Computed values

With PBEsol on r2SCAN geometries, we obtain for an excess Nb atom in non-crystalline Si3N4 (mean over cells' lowest sites) (remark: not checked against measurements; a learned potential made the glass; the guest binds to a flaw of the glass in some cells; this method may prefer other sites) a charge-state transition level (2+/3+) referenced to the VBM of 0.06 eV, a charge-state transition level (+/2+) referenced to the VBM of 1.11 eV and a charge-state transition level (0/+) referenced to the VBM of 1.68 eV.
With DD-r2SCAN, we obtain for Tc on Zr's site in monoclinic ZrO2 (P21/c) (net spin 1 μB at charge +2 and 2 μB at charge +1) a charge-state transition level (+/2+) referenced to the VBM of 1.39 eV and a charge-state transition level (+/2+) under the CBM of 4.62 eV.
With r2SCAN+rVV10, we obtain for the Cl adatom defect in free-standing monolayer GaTe (remark: such values missed their lab check) a charge-state transition level (0/+) referenced to the VBM of 0.36 eV, a charge-state transition level (0/+) under the CBM of 1.49 eV, a vacuum-aligned ε(+1/0) of -5.18 eV, a charge-state transition level (-/0) referenced to the VBM of 0.82 eV, a charge-state transition level (-/0) under the CBM of 1.03 eV and a vacuum-aligned ε(0/-1) of -4.72 eV.
Calculations on a C substitutional on Bi in ferroelectric SrBi2Ta2O9 with HSE06 + a hydrogenic model with r2SCAN's band mass (remark: the host's gap is unsure; not checked against measurements) yield a charge-state transition level (0/+) referenced to the VBM of 3.76 eV and a charge-state transition level (0/+) under the CBM of 0.00 eV.
With r2SCAN with HSE06 band edges + a hydrogenic model with r2SCAN's band mass, we obtain for an interstitial K atom in ordered Mg0.125Zn0.875Se (F-43m, #216) (an ordered alloy) (remark: a lower state may be missing; the host's gap may be too narrow) a charge-state transition level (0/+) referenced to the VBM of 2.47 eV and a charge-state transition level (0/+) under the CBM of 0.02 eV.
Calculations on a Ta substitutional on Ba in rhombohedral BaTiO3 (R3m, #160) with HSE06 (remark: spin-orbit coupling matters here, and is left out; less sure for a partly filled d or f shell; the host's gap is unsure) yield a charge-state transition level (2+/3+) referenced to the VBM of 3.28 eV and a charge-state transition level (2+/3+) under the CBM of 0.88 eV.
With G₀W₀@r2SCAN + r2SCAN relaxation energies, we obtain for Ru on Zn's site in MgZn3Se4 (P-43m) (an ordered alloy) (remark: less sure for a partly filled d or f shell; the host's gap may be too narrow; not converged with the cell's size; not checked against measurements) a charge-state transition level (+/2+) referenced to the VBM of 0.78 eV.
With r2SCAN, we obtain for the complex formed by a N substitutional on O and a P substitutional on Ge in α-quartz GeO2 (in its lowest form at each charge) (remark: the pair may not be bound; not checked against measurements) a charge-state transition level (0/+) referenced to the VBM of 1.19 eV, a pressure coefficient of the (+1/0) transition level relative to the valence band maximum of 7 meV/GPa and a ∂(E_CBM − ε(+1/0))/∂P of 34 meV/GPa.
With r2SCAN+rVV10 with HSE06 band edges, we obtain for a C substitutional on Cd in CdTe (remark: spin-orbit coupling matters here, and is left out; a charge may not be stable) a charge-state transition level (+/2+) referenced to the VBM of 0.24 eV and a charge-state transition level (+/2+) under the CBM of 1.34 eV.
Calculations on an extra In atom in amorphous LaAlO3 (mean over cells' lowest sites) with r2SCAN (remark: not checked against measurements; a learned potential made the glass) yield a charge-state transition level (+/3+) referenced to the VBM of 2.16 eV.
With r2SCAN with HSE06 band edges, we obtain for Sc on C's site in Si2CN4 (Aea2) (remark: less sure for a partly filled d or f shell; an unsure finite-size correction; the host's gap may be too narrow; this method missed its lab check) a charge-state transition level (2+/3+) referenced to the VBM of 1.12 eV and a charge-state transition level (2+/3+) under the CBM of 4.65 eV.
With HSE06 on r2SCAN geometries, we obtain for an excess Mg atom in non-crystalline Y2O3 (mean over cells' lowest sites) (remark: not checked against measurements; a learned potential made the glass; charge or spin leaves the guest in some cells; a charge between them is left out, as it didn't stay on the guest) a charge-state transition level (0/2+) referenced to the VBM of 4.47 eV.
Calculations on Pt-for-W substitution in a freestanding 2H-phase WSe2 monolayer with r2SCAN+rVV10 (remark: such values missed their lab check) yield a charge-state transition level (0/+) referenced to the VBM of 0.17 eV.
With r2SCAN, we obtain for the complex formed by a Ti substitutional on Si and an interstitial N atom in 4H-SiC (P63mc, #186) (in its lowest form at each charge) (remark: the spin is unsure; its two charges lie on unlike sites or axes; not checked against measurements) a charge-state transition level (0/+) referenced to the VBM of 0.12 eV, a pressure coefficient of the (+1/0) transition level relative to the valence band maximum of 6 meV/GPa and a ∂(E_CBM − ε(+1/0))/∂P of -4 meV/GPa.
Calculations on a Na substitutional on Ga in ordered Ga0.25Al0.75P (P-43m, #215) (an ordered alloy) with r2SCAN with HSE06 band edges + a polaron self-interaction correction (remark: may be too deep; a charge may not be stable) yield a charge-state transition level (2-/-) referenced to the VBM of 1.08 eV and a charge-state transition level (2-/-) under the CBM of 1.23 eV.
With HSE06, we obtain for an interstitial Ag atom in ordered Hf0.5Zr0.5O2 (P21, #4) (an ordered alloy) (remark: a lower state may be missing; the carriers may be the host's own; less sure for a partly filled d or f shell; the host's gap may be too narrow; this method missed its lab check) a charge-state transition level (2+/3+) referenced to the VBM of 0.81 eV, a charge-state transition level (2+/3+) under the CBM of 4.92 eV, a charge-state transition level (+/2+) referenced to the VBM of 1.29 eV and a charge-state transition level (+/2+) under the CBM of 4.44 eV.